formula  symmetry  case  theory  Re displacement from the ideal lattice site [Å]
3C-SiC  F-43m  rhenium replacing carbon (Re_C), charge +1, 2 unpaired electrons, Re relaxed off the site  r2SCAN meta-GGA  0.96